Calculated properties

We ran r²SCAN+rVV10 on C10H15N3O4 in Pc and found that its enthalpy of formation is -0.28 eV per atom.
We ran r2SCAN meta-GGA on ZnPd3Sr2Sb4 in P-4m2 and found that its enthalpy of formation is -0.76 eV per atom.
When Fe3MoTi4 in P4/mmm is calculated with r2SCAN meta-GGA, the enthalpy of formation is -0.15 eV per atom.
When Al9Rh3Ca2 in Cmcm is calculated with r2SCAN meta-GGA, the enthalpy of formation is -0.75 eV per atom.
When V2Ca2BaO8 in R-3 is calculated with r2SCAN meta-GGA, the enthalpy of formation is -3.12 eV per atom.
When Sn3ZnNi12 in P4/mmm is calculated with r2SCAN meta-GGA, the enthalpy of formation is -0.12 eV per atom.
When Ir2LaSi in I4_1/amd is calculated with r2SCAN meta-GGA, the enthalpy of formation is -1.07 eV per atom.
When C24H48N2O2 in P-1 is calculated with r²SCAN+rVV10, the enthalpy of formation is -0.19 eV per atom.
When NdPSe4 in P-1 is calculated with r²SCAN+rVV10, the enthalpy of formation is -1.00 eV per atom.
When PtGa2Al8 in C2/m is calculated with r2SCAN meta-GGA, the enthalpy of formation is -0.16 eV per atom.
When SrMg2AuSi in I4mm is calculated with r2SCAN meta-GGA, the enthalpy of formation is -0.55 eV per atom.
When Heusler Pd2LiGe in Fm-3m is calculated with r2SCAN meta-GGA, the enthalpy of formation is -0.58 eV per atom.
When IrRuBiBa3O9 in Cc is calculated with r2SCAN meta-GGA, the enthalpy of formation is -1.96 eV per atom.
When GaMgF5 in P2_12_12_1 is calculated with r2SCAN meta-GGA, the enthalpy of formation is -3.27 eV per atom.
When MnCuNaCl5 in C2/c is calculated with r²SCAN+U+rVV10, the enthalpy of formation is -1.26 eV per atom.
When Pu2F5 in Ibam is calculated with r²SCAN+U, the enthalpy of formation is -4.01 eV per atom.